{"formula": "TiTaW2", "sg": "Imm2", "case": "(010) surface, 4.5 Å film", "xc": "EAM (force field)", "surface energy σ [J/m^2]": 1.98}
{"formula": "(10-10)-oriented intermetallic TbPt2In surface", "sg": "P63/mmc", "case": "3.9 Å film", "xc": "PET-OMat-S (machine-learned potential)", "surface energy σ [J/m^2]": 1.50}
{"formula": "(010)-oriented AgHgSI surface", "sg": "P212121", "case": "7.6 Å film", "xc": "DFT (LDA)", "remark": "doubtful: it includes the strain energy of another functional's geometry", "surface energy σ [J/m^2]": 0.18}
{"formula": "(101)-oriented intermetallic Ta4FeRh surface", "sg": "P4/mcc", "case": "7.8 Å film", "xc": "SevenNet-0 (machine-learned potential)", "surface energy σ [J/m^2]": 2.46}
{"formula": "(11-20)-oriented intermetallic ZrAgAl surface", "sg": "P-6m2", "case": "11.2 Å film", "xc": "DFT (LDA)", "remark": "doubtful: it includes the strain energy of another functional's geometry", "surface energy σ [J/m^2]": 1.95}
{"formula": "(10-10)-oriented intermetallic Sc3Ru2IrAl3 surface", "sg": "P-62m", "case": "11.7 Å film", "xc": "hybrid DFT (HSE06)", "remark": "doubtful: it includes the strain energy of another functional's geometry", "surface energy σ [J/m^2]": 1.64}
{"formula": "(100)-oriented Hf5C4N surface", "sg": "C2/m", "case": "14.1 Å film", "xc": "GAM", "remark": "doubtful: it includes the strain energy of another functional's geometry", "surface energy σ [J/m^2]": 3.72}
{"formula": "(11-20)-oriented intermetallic CoCu2 surface", "sg": "P-6m2", "case": "3.7 Å film", "xc": "EAM (force field)", "surface energy σ [J/m^2]": 1.93}